1. a-SiO2 slab with 4.1 surface OH per nm², reaction O-[C3H9Si]* + RuCp2 → O-Ru(C5H5)* + [C3H9Si]C5H5 (RuCp2 = bis(cyclopentadienyl)ruthenium) at a full inhibitor layer of (dimethylamino)trimethylsilane (bound by SiMe3(NMe2) + H* → SiC3H9* + C2H7N; 2.8 per nm²), at a gas pressure of 10 Pa, in a 1.45 nm² simulation cell: transition-state theory on rev-vdW-DF2//r2SCAN+rVV10 (remark: not checked against measurements; a higher saddle may lie on the way; one patch of a glass that a learned potential made; the slab has a lower form; with estimated vibrations) log10 k_fwd (k_fwd in s⁻¹, adsorbed reactant) at 250 °C -27.2
2. amorphous Si3N4, surface groups: 4.3 NH2/nm² + 4.3 NH/nm², reaction Mo(CO)6 → Mo(CO)5* + CO at a full inhibitor layer of benzotriazole (bound by benzotriazole + NH2* → C6H4N3* + NH3; 3.4 per nm²), at a gas pressure of 10 Pa, in a 1.16 nm² simulation cell: transition-state theory on HSE06-D3(BJ)//r2SCAN+rVV10 (remark: not checked against measurements; a higher saddle may lie on the way; from a constrained structure, not a true saddle; its edge-sharing tetrahedra may be unusually reactive; one patch of a glass that a learned potential made; the constraint may raise the top; the slab has a lower form; with estimated vibrations) log10 k_fwd (k_fwd in s⁻¹, adsorbed reactant) at 250 °C -21.8
3. amorphous HfO2 with 6.7 OH per nm², reaction Hf(NMe2)4 → HfC8H24N4(H)* (in which the surface's O-H bond parts, with what it took from the surface in brackets; Hf(NMe2)4 = tetrakis(dimethylamido)hafnium) at a full inhibitor layer of ethanol (bound by EtOH + OH* → C2H5O* + H2O; 5.9 per nm²), 1.19 nm² cell, gas at 10 Pa: transition-state theory on HSE06-D3(BJ)//r2SCAN+rVV10 (remark: not checked against measurements; one patch of a glass that a learned potential made; with estimated vibrations) log10 k_fwd (k_fwd in s⁻¹, adsorbed reactant) at 250 °C -14.4
4. W (110), bare, reaction [C4H10N]* + Hf(NMe2)4 → NMe2* + [C4H10N]Hf(NMe2)3 (Hf(NMe2)4 = tetrakis(dimethylamido)hafnium) at a full inhibitor layer of butylamine (bound by BuNH2 → C4H10N* + ½ H2; 6.1 per nm²), at a gas pressure of 10 Pa, in a 1.48 nm² simulation cell: transition-state theory on optB88-vdW//r2SCAN+rVV10 (remark: not checked against measurements; an inhibitor lifts off the surface, over an unknown barrier; from a constrained structure, not a true saddle; with estimated vibrations) log10 k_fwd (k_fwd in s⁻¹, adsorbed reactant) at 250 °C -68.1